Q: What does revTPSS give for Au substituting for Ni in CaMgNi4 [F-43m] (1 in 16)?
A: The density of states within about 0.4 eV of the Fermi level is 0.868 states/eV per atom.

Task: estimate the DFT-PBEsol result for the point defect Nb_{Ta} (next to 2 As and 4 P) in ordered TaAs0.5P0.5 [Imm2] (x_Nb = 10%).
Answer: density of states within about 0.4 eV of the Fermi level 0.194 states/eV per atom

Task: estimate the optB88-vdW result for Sc substituting for Ta in HfTaC2 [R-3m] (14.3% Sc).
Answer: density of states within about 0.4 eV of the Fermi level 0.234 states/eV per atom

Task: estimate the r²SCAN+rVV10 result for the point defect Fe_{Pt} (site 3 of 3) in ordered PtS0.25Se1.75 [Pm] (on 1 of 8 sublattice sites).
Answer: density of states within about 0.4 eV of the Fermi level 0.315 states/eV per atom

Q: What does DFT-PBE give for a (0001)-oriented surface of Fe2S3 [R-3c] (9.3 Å thick) (remark: doubtful)?
A: The density of states within about 0.4 eV of the Fermi level is 0.973 states/eV per atom.

Task: estimate the WC result for the point defect C_{N} (site 2 of 3) in HfNb5N6 [P-6m2] (x_C = 16.7%).
Answer: density of states within about 0.4 eV of the Fermi level 0.278 states/eV per atom

Task: estimate the PBE+D3(BJ) result for the point defect Sb_{S} in ordered PtS0.5Se1.5 [P3m1] (on 1 of 4 sublattice sites).
Answer: density of states within about 0.4 eV of the Fermi level 0.246 states/eV per atom

Q: What does PBE+D3(BJ) give for the neutral point defect V_{Mo} (site 3 of 3) in NbMo3Se8 [Pmm2] (simulation box of 24 atoms)?
A: The density of states within about 0.4 eV of the Fermi level is 0.638 states/eV per atom.

Task: estimate the DFT-PBEsol result for CaZn3Cu2 [Cmmm].
Answer: density of states within about 0.4 eV of the Fermi level 0.396 states/eV per atom

Q: What does DFT-PBE give for the point defect Ni_{Fe} (14-fold site) in Fe8CN [Fm-3m] (x_Ni = 12.5%)?
A: The density of states within about 0.4 eV of the Fermi level is 0.902 states/eV per atom, the spin polarisation near the Fermi level is -28.00 %, the net spin moment of the cell is 16.67 μB and the largest spin moment on one atom is 3.012 μB.

Q: What does rSCAN give for Zr4Nb2CN5 [P2/m] (short dopant–dopant distance)?
A: The density of states within about 0.4 eV of the Fermi level is 0.331 states/eV per atom.

Q: What does DFT-PBE give for the point defect Ga_{Sn} in a sheet of SnCuO2 (x_Ga = 25%)?
A: The density of states within about 0.4 eV of the Fermi level is 0.214 states/eV per atom.

Task: estimate the DFT-PBE result for the neutral point defect P_{Al} in ordered AlP0.5As0.5 [R-3m] (simulation box of 52 atoms).
Answer: density of states within about 0.4 eV of the Fermi level 0.318 states/eV per atom

Q: What does DFT-PBE give for the neutral point defect V_{N} (next to 1 Hf and 5 Zr) in HfZr3NbN5 [Cm] (simulation box of 30 atoms)?
A: The density of states within about 0.4 eV of the Fermi level is 0.353 states/eV per atom.

Q: What does DFT-r2SCAN give for the neutral point defect W_{Ru} in AlWRu [P3m1] (simulation box of 27 atoms)?
A: The density of states within about 0.4 eV of the Fermi level is 0.579 states/eV per atom.

Task: estimate the r²SCAN+rVV10 result for the point defect Sb_{Te} in Ti3Se4Te2 [P-3m1] (on 1 of 8 sublattice sites).
Answer: density of states within about 0.4 eV of the Fermi level 0.369 states/eV per atom

Task: estimate the DFT-r2SCAN result for a neutral Si-on-Sn antisite in Si3Ge2Sn [P3m1] (24-atom cell).
Answer: density of states within about 0.4 eV of the Fermi level 0.047 states/eV per atom

Q: What does DFT-PBEsol give for the point defect Sb_{Ge} (site 1 of 5) in ordered Ge2.5Si1.5C [Cm] (x_Sb = 20%)?
A: The density of states within about 0.4 eV of the Fermi level is 0.194 states/eV per atom.

Task: estimate the DFT (LDA) result for the point defect Co_{Cu} in Cu3Sn [P6_3/mmc] (x_Co = 5.56%).
Answer: density of states within about 0.4 eV of the Fermi level 0.360 states/eV per atom

Task: estimate the rev-vdW-DF2 result for the neutral point defect V_{Se} in pyrite-type PdSe2 (simulation box of 24 atoms).
Answer: density of states within about 0.4 eV of the Fermi level 0.595 states/eV per atom

Q: What does DFT (LDA) give for a neutral O vacancy (next to 4 Y) in Y2Ru2O7 [Fd-3m] (44-atom cell)?
A: The density of states within about 0.4 eV of the Fermi level is 0.702 states/eV per atom and the spin polarisation near the Fermi level is -2.46 %.

Task: estimate the DFT-r2SCAN result for the point defect Mn_{Ni} in V3Co2NiSi3 [P3m1] (on 1 of 4 sublattice sites).
Answer: density of states within about 0.4 eV of the Fermi level 0.373 states/eV per atom, spin polarisation near the Fermi level 20.41 %, net spin moment of the cell 1.023 μB and largest spin moment on one atom 0.737 μB

Task: estimate the DFT (LDA) result for As substituting for Ge in Si4GeC3 [P-43m] (1 in 4).
Answer: density of states within about 0.4 eV of the Fermi level 0.047 states/eV per atom

Q: What does WC give for the point defect O_{N} (next to 1 C, 3 Hf, 1 N and 3 Zr) in HfZr3CN3 [P3m1] (x_O = 16.7%)?
A: The density of states within about 0.4 eV of the Fermi level is 0.260 states/eV per atom.